First-principles data

We ran r2SCAN+rVV10 on C26H26Cu2N8O8 [P-1] and found that its average Bader volume of Cu is 11.4 Å3, its average Bader volume of C is 9.4 Å3, its average Bader volume of O is 15.8 Å3, its average Bader volume of N is 12.4 Å3 and its average Bader volume of H is 6.0 Å3.
When PbBAsS4 [P21] is calculated with r2SCAN+rVV10, the average Bader volume of Pb is 25.3 Å3, the average Bader volume of B is 3.9 Å3, the average Bader volume of As is 19.8 Å3 and the average Bader volume of S is 27.3 Å3.
When FeGaF5 [Immm] is calculated with r2SCAN+U, the average Bader volume of Fe is 10.6 Å3, the average Bader volume of Ga is 6.2 Å3 and the average Bader volume of F is 14.4 Å3.
We ran r2SCAN on MgAgInGa [R3m] and found that its average Bader volume of Mg is 7.2 Å3, its average Bader volume of Ag is 25.5 Å3, its average Bader volume of In is 27.8 Å3 and its average Bader volume of Ga is 23.1 Å3.